Sc2TiZnO [P4/mmm]; r2SCAN meta-GGA; reflectance at a wavelength of 450 nm: 48 %; reflectance at a wavelength of 550 nm: 52 %; reflectance at a wavelength of 633 nm: 55 %; reflectance at a wavelength of 650 nm: 55 %
Ag2Co3(P2O7)2 [P-1]; r2SCAN+U shifted to the HSE06 gap; direct absorption onset at α = 1 μm⁻¹: 4.62 eV; calculated onset energy in excess of the band gap Eg: 1.01 eV; direct absorption onset at α = 10 μm⁻¹: 5.86 eV; direct-transition absorption coefficient α(589 nm): 0.00 per μm; ideal solar cell efficiency for a 0.5 μm thick absorber with direct absorption only: 0.0 %
orthorhombic Sn7Ru2Y3 [Cmmm]; r2SCAN meta-GGA; average QTAIM charge of Y: 1.65 e; average QTAIM charge of Ru: -1.13 e; average QTAIM charge of Sn: -0.39 e
hexagonal SnAl5Sr3Ba2 [P-6m2]; r2SCAN meta-GGA; 5d-projected local density of states at the Fermi level per eV per barium atom: 0.14; 4d-projected local density of states at the Fermi level per eV per strontium atom: 0.23; 3p-projected local density of states at the Fermi level per eV per aluminum atom: 0.24; 5s-projected local density of states at the Fermi level per eV per tin atom: 0.005; 5p-projected local density of states at the Fermi level per eV per tin atom: 0.22